Crystal & Symmetry & Case & Theory & Calculated minimum vertical band gap [eV] \\
\hline
tetragonal K$_{2}$BeGeTe$_{4}$ & #82 & - & HSE06 & 2.100 \\
triclinic MgGaAlSeSTe$_{2}$ & #1 & under biaxial strain of +1.5% in the (010) plane & evGW@r2SCAN & 3.546 \\